Calculated properties

Pt₂SnSiSe₂ (R3, #146), temperature: 900, bands: hse06, doping: 19; Boltzmann transport at a constant relaxation time (r2SCAN's bands fitted to HSE06's, with spin-orbit coupling); Seebeck coefficient at 900 K and an electron concentration of 10¹⁹ cm⁻³ in the constant relaxation time approximation -554 uV/K; transport effective mass at an electron density of 10¹⁹ cm⁻³ and 900 K 1.56 m_e; electron Fermi-surface complexity factor (carrier density 10¹⁹ cm⁻³, T = 900 K) 2.2; power factor S²σ at optimal electron doping at 900 K for a relaxation time of 10 fs 55.3 μW/(cm K²); best-axis power factor S²σ at optimal electron doping at 900 K for a relaxation time of 10 fs 57.5 μW/(cm K²); n-type power factor anisotropy at 900 K (best-axis peak over worst-axis value at the same doping) 1.1
palladium tin oxide (Pd₃SnO₈) (P2₁/c, #14), temperature: 900, bands: hse06, doping: 19; Boltzmann transport at a constant relaxation time (r2SCAN's bands fitted to HSE06's, with spin-orbit coupling); Seebeck coefficient at 900 K and an electron concentration of 10¹⁹ cm⁻³ in the constant relaxation time approximation -600 uV/K; transport effective mass at an electron density of 10¹⁹ cm⁻³ and 900 K 1.61 m_e; electron Fermi-surface complexity factor (carrier density 10¹⁹ cm⁻³, T = 900 K) 3.3; power factor S²σ at optimal electron doping at 900 K for a relaxation time of 10 fs 72.7 μW/(cm K²); best-axis power factor S²σ at optimal electron doping at 900 K for a relaxation time of 10 fs 117.6 μW/(cm K²); n-type power factor anisotropy at 900 K (best-axis peak over worst-axis value at the same doping) 7.5
strontium tin iodide (Sr₃SnI₂) (C2/m, #12), temperature: 900, bands: hse06, doping: 19; Boltzmann transport at a constant relaxation time (r2SCAN's bands fitted to HSE06's, with spin-orbit coupling); Seebeck coefficient at 900 K and an electron concentration of 10¹⁹ cm⁻³ in the constant relaxation time approximation -410 uV/K; transport effective mass at an electron density of 10¹⁹ cm⁻³ and 900 K 0.44 m_e; electron Fermi-surface complexity factor (carrier density 10¹⁹ cm⁻³, T = 900 K) 3.3; power factor S²σ at optimal electron doping at 900 K for a relaxation time of 10 fs 45.6 μW/(cm K²); best-axis power factor S²σ at optimal electron doping at 900 K for a relaxation time of 10 fs 52.4 μW/(cm K²); n-type power factor anisotropy at 900 K (best-axis peak over worst-axis value at the same doping) 1.3
thallium copper oxide (TlCuO) (I4₁/a, #88), temperature: 900, bands: hse06, doping: 19; Boltzmann transport at a constant relaxation time (r2SCAN's bands fitted to HSE06's, with spin-orbit coupling); Seebeck coefficient at 900 K and an electron concentration of 10¹⁹ cm⁻³ in the constant relaxation time approximation -311 uV/K; transport effective mass at an electron density of 10¹⁹ cm⁻³ and 900 K 0.37 m_e; electron Fermi-surface complexity factor (carrier density 10¹⁹ cm⁻³, T = 900 K) 1.0; power factor S²σ at optimal electron doping at 900 K for a relaxation time of 10 fs 13.5 μW/(cm K²); best-axis power factor S²σ at optimal electron doping at 900 K for a relaxation time of 10 fs 16.2 μW/(cm K²); n-type power factor anisotropy at 900 K (best-axis peak over worst-axis value at the same doping) 2.0
Zr₇I₆Br₈ (R3, #146), temperature: 900, bands: hse06, doping: 19; Boltzmann transport at a constant relaxation time (r2SCAN's bands fitted to HSE06's, with spin-orbit coupling); Seebeck coefficient at 900 K and an electron concentration of 10¹⁹ cm⁻³ in the constant relaxation time approximation -511 uV/K; transport effective mass at an electron density of 10¹⁹ cm⁻³ and 900 K 0.93 m_e; electron Fermi-surface complexity factor (carrier density 10¹⁹ cm⁻³, T = 900 K) 2.8; power factor S²σ at optimal electron doping at 900 K for a relaxation time of 10 fs 46.3 μW/(cm K²); best-axis power factor S²σ at optimal electron doping at 900 K for a relaxation time of 10 fs 48.1 μW/(cm K²); n-type power factor anisotropy at 900 K (best-axis peak over worst-axis value at the same doping) 1.1
MgCdTe4 (R-3), temperature: 900, doping: 19; a constant relaxation time in r2SCAN with spin-orbit coupling; Seebeck coefficient at 900 K and an electron concentration of 10¹⁹ cm⁻³ in the constant relaxation time approximation -505 uV/K; thermopower at 900 K for 10¹⁹ cm⁻³ hole doping within the constant scattering time approximation 475 uV/K
indium sulfide (In₃S₂) (C2/m, #12), temperature: 900, bands: hse06, doping: 19; Boltzmann transport at a constant relaxation time (r2SCAN's bands fitted to HSE06's, with spin-orbit coupling); Seebeck coefficient at 900 K and an electron concentration of 10¹⁹ cm⁻³ in the constant relaxation time approximation -410 uV/K; transport effective mass at an electron density of 10¹⁹ cm⁻³ and 900 K 0.46 m_e; electron Fermi-surface complexity factor (carrier density 10¹⁹ cm⁻³, T = 900 K) 2.3; power factor S²σ at optimal electron doping at 900 K for a relaxation time of 10 fs 33.8 μW/(cm K²); best-axis power factor S²σ at optimal electron doping at 900 K for a relaxation time of 10 fs 45.4 μW/(cm K²); n-type power factor anisotropy at 900 K (best-axis peak over worst-axis value at the same doping) 1.7